Computed values

## Yb4Rh7Sb6 in Im-3m, Pb substituting for Sb, 1 in 24
DFT (r2SCAN) results
cell parameter a: 8.725 Å
average distance from the dopant site to its 5 nearest neighbors: 2.793 Å
volumetric strain based on volume per atom: 0.212 %

## Cs2NaVO4 in P21/m, (010)-oriented surface, 12.3 Å thick film
HSE03+SOC results
ionisation energy: 5.89 eV

## Cr5Mn, (100) surface slab, ~13 Å slab cut parallel to {100} of the cubic parent structure, with Mo occupying the outermost Cr sites
BEEF-vdW results
E_vac − E_F: 4.76 eV

## CdBr2, Tl at the Cd position in a sheet, 1/12 substitution
r2SCAN+rVV10 results
electron affinity: 5.94 eV

## Sr2SiF8 in C2/m, (001)-oriented surface, 13.1 Å thick film
DFT-PBEsol results
E_surf: 0.51 J/m²

## Ru10Pd2Ga11Pb in P1
DFT (r2SCAN) results
cell parameter a: 7.426 Å
unit cell dimension b: 7.426 Å
c-axis lattice parameter: 7.447 Å

## LaHfP2 in R-3m, neutral Hf antisite on the La site, supercell size: 28 atoms, reference: pure elements
DFT-PBEsol results
E_form: 1.42 eV

## CaF2 in Pnma
DFT (r2SCAN) results
theoretical band gap E_g: 8.67 eV
experimental value: CaF2 (Fm-3m): band gap 12.1 eV

## Cd5Zn3Se8 in P3m1
DSH+SOC results
theoretical largest spacing between adjacent energy levels near the Fermi level: 1.962 eV
theoretical gap between the highest occupied and lowest unoccupied levels: 1.962 eV

## Ti6NiAl2 in P-62m
DFT (r2SCAN) results
mean density of states in a window of roughly ±0.4 eV centred on E_F: 1.010 states/eV per atom

## Ag3Al in P4/mmm, neutral Ag vacancy (site 3 of 4), calculated in a cell of 32 atoms
DFT (r2SCAN) results
mean density of states in a window of roughly ±0.4 eV centred on E_F: 0.270 states/eV per atom

## Ca5ZnO6 in C2/m, (010)-oriented surface, 10.0 Å thick film
r2SCAN+D3(BJ) results
ionisation energy: 3.48 eV

## At2Br, nanosheet
MS1 results
ionisation energy: 6.08 eV

## Ba4SiCl4 in C2/m, (001)-oriented surface, 9.7 Å thick film
r2SCAN+D3(BJ)-ATM results
E_surf: 0.18 J/m²

## Ca5MgS6 in C2/m, (010)-oriented surface, 5.9 Å thick film
DFT-PBEsol results
ionisation energy: 3.97 eV

## Ti3Zn2Ga in P4/mmm, (101) surface, 8.1 Å film
DFT (r2SCAN) results
E_vac − E_F: 3.95 eV

## Ba4CaZn in P4/mmm
r2SCAN+SOC results
mean density of states in a window of roughly ±0.4 eV centred on E_F: 1.318 states/eV per atom

## Ga2AlBAs4 in Cm, (010)-oriented surface, 7.7 Å thick film
hybrid DFT (HSE06) results
⟨d_NN⟩: 2.249 Å
film thickness (nucleus to nucleus): 6.703 Å
shortest interatomic distance: 2.045 Å

## Mg14NiSn in Amm2, neutral Mg vacancy (site 2 of 7), supercell size: 32 atoms, reference: pure elements
AM05 results
remark: doubtful: it includes the strain energy of another functional's geometry
E_form: 0.90 eV

## LaFe2PN in Cmcm
DFT-PBEsol results
cell parameter a: 3.740 Å
unit cell dimension b: 10.47 Å
c-axis lattice parameter: 6.682 Å

## BaMgS2 in Pnma, (001)-oriented surface, 6.9 Å thick film
rev-vdW-DF2 results
electron affinity: 3.80 eV

## CdSnWO6 in P42nm
hybrid DFT (HSE06) results
cell parameter a: 4.838 Å
c-axis lattice parameter: 9.495 Å
ρ: 7.635 g/cc
⟨d_NN⟩: 1.960 Å
shortest interatomic distance: 1.877 Å

## Zn6S5Te in C2, (100)-oriented surface, 11.6 Å thick film
DFT (LDA) results
ionisation energy: 5.71 eV

## GeSb4S7 in P21/m
hybrid DFT (HSE06) results
theoretical largest spacing between adjacent energy levels near the Fermi level: 1.606 eV
theoretical gap between the highest occupied and lowest unoccupied levels: 1.606 eV

## Y4RuIr2 in R-3m, neutral Y antisite on the Ru site, calculated in a cell of 28 atoms
DFT-PBEsol results
mean density of states in a window of roughly ±0.4 eV centred on E_F: 0.583 states/eV per atom

## Pd3S in Cmcm
DFT (r2SCAN) results
V/N: 15.8 Å^3/atom

## TaMoS2Se2 in Pmc21, sheet, 2 layers
rVV10 results
cleavage energy: 0.48 J/m²

## IrSb2 in P21/c, (010) surface, 9.8 Å film
DFT (r2SCAN) results
⟨d_NN⟩: 2.583 Å
film thickness (nucleus to nucleus): 8.685 Å
shortest interatomic distance: 2.499 Å

## La4P3F in Cmmm, S at the P position (site 2 of 2), 1/12 substitution
DFT (r2SCAN) results
mean density of states in a window of roughly ±0.4 eV centred on E_F: 0.419 states/eV per atom

## MoIr2 in Pnma, (100)-oriented surface, 7.1 Å thick film
HSEsol results
remark: doubtful: it includes the strain energy of another functional's geometry
E_surf: 3.62 J/m²

## WFePt2 in I4/mmm, (100)-oriented surface, 3.8 Å thick film
DFT (r2SCAN) results
E_vac − E_F: 5.08 eV

## ordered Mo0.5W0.5Ni4 in P2/m
hybrid DFT (HSE06) results
remark: doubtful: the cell isn't fully relaxed
mean density of states in a window of roughly ±0.4 eV centred on E_F: 0.448 states/eV per atom
DOS spin polarization near E_F: -19.93 %
maximum local spin moment: 1.002 μ_B